Simulation summary

Within DFT-HSE06, O substituting for S (site 2 of 3) in Hf3S8Sr2 (space group C2/m) (substituted fraction x = 1/16) is found to have an energy of substitution of -2.2 eV.
Ba substituting for La in MgLa2Si2 (space group P4/mbm) (1 in 12) was studied in DFT (LDA) (remark: doubtful: it includes the strain energy of another functional's geometry), where its energy of substitution equals 1.2 eV.
O substituting for H in LiNiH3 (space group Pm-3m) (1 in 24) was studied in DFT-PBEsol, where its energy of substitution equals -1.3 eV.
Au substituting for Zn in C2InZnZr4 (space group P-6m2) (substituted fraction x = 1/4) was studied in r2SCAN+SOC, where its energy of substitution equals -0.8 eV.
Within DFT-r2SCAN, Pb substituting for Mg in BaCa4Mg (space group P4/mmm) (substituted fraction x = 1/4) is found to have an energy of substitution of -1.5 eV.
Within r2SCAN+SOC, Hf substituting for Pd in hexagonal palladium monotelluride (substituted fraction x = 1/16) is found to have an energy of substitution of -0.8 eV.
Within WC, Ir substituting for Cu (site 1 of 2) in kesterite-type CZTSe (substituted fraction x = 1/10) (remark: doubtful: it includes the strain energy of another functional's geometry) is found to have an energy of substitution of 2.4 eV.
Ca substituting for Sc (site 1 of 2) in Sb4Sc3Y (space group Cmmm) (substituted fraction x = 1/12) was studied in N12 (remark: doubtful: it includes the strain energy of another functional's geometry), where its energy of substitution equals 0.7 eV.
Within DFT (LDA), Ge substituting for C in C2CrO6Rb (space group R-3) (substituted fraction x = 1/8) (remark: doubtful: it includes the strain energy of another functional's geometry) is found to have an energy of substitution of 0.8 eV.
Within r2SCAN+SOC, Ta substituting for Nb in Al4LaNb2 (space group I4/mmm) (substituted fraction x = 1/8) is found to have an energy of substitution of 0.2 eV.
Within rVV10, S substituting for Te in CuAlSeTe (space group Cc) (1 in 10) (remark: doubtful: it includes the strain energy of another functional's geometry) is found to have an energy of substitution of -1.0 eV.
La substituting for Y in Al2CaPd4Y (space group P-6m2) (substituted fraction x = 1/4) was studied in SevenNet-0 (machine-learned potential), where its energy of substitution equals 0.3 eV.
Within MACE-MPA-0 (machine-learned potential), Cl substituting for N (next to 3 Nb and 3 Ta) in CN2Nb2Ta (space group P-6m2) (substituted fraction x = 1/16) is found to have an energy of substitution of 3.6 eV.
Within DFT-r2SCAN, Zn substituting for Al (site 2 of 2) in defect chalcopyrite Al2HgS4 (substituted fraction x = 1/16) is found to have an energy of substitution of 2.8 eV.
Within MACE-MPA-0 (machine-learned potential), Mo substituting for Nb in NbMnFeAl (space group F-43m) (1 in 8) is found to have an energy of substitution of 0.5 eV.
Rh substituting for Si in B20 nickel monosilicide (space group P2_13) (substituted fraction x = 1/16) was studied in DFT-PBEsol, where its energy of substitution equals -1.6 eV.